According to rev-vdW-DF2, gaseous Mo2Cl10 in the saturated vapor over solid Mo2Cl10 (molecular crystal, space group P21/c, 4 formula units per primitive cell) (remark: this method missed its lab check on differences between like compounds; melting and decomposition are ignored; the crystal's vibrations may need more k-points; the crystal's electronic state is unsure; this functional's sublimation energies depend on the pseudopotentials) has a mole fraction at the temperature giving a vapor pressure of 1 Torr of 1.5e-05.